{"formula": "reaction Ti(N(CH3)2)2Cl* → Ti(N(CH3)2)Cl* + N(CH3)2* on Al-terminated γ-TiAl(110)", "xc": "harmonic transition-state theory on optB88-vdW//rev-vdW-DF2", "remark": "the same calculation in rev-vdW-DF2 missed its lab check on barriers", "base-10 logarithm of the forward reaction rate constant in s⁻¹ at 200 °C": 3.6, "base-10 logarithm of the forward reaction rate constant in s⁻¹ at 300 °C": 5.1, "base-10 logarithm of the forward reaction rate constant in s⁻¹ at 400 °C": 6.2, "base-10 logarithm of the per-site reverse rate constant in s⁻¹ at 300 °C and unit coverages": 6.6}
{"formula": "Si", "case": "defect pair of a substitutional nitrogen atom and a substitutional boron atom (N_Si–B_Si), charge -1, spin 1/2, about C3v symmetry, nucleus: Si with 4 Si at 2.35 to 2.36 Å, 3.42 Å from the atom with the most spin, mean of 3 alike", "xc": "PBEsol on HSE06 geometries", "remark": "sensitive to the k-mesh", "local spin population from Voronoi analysis [electrons]": 0.025}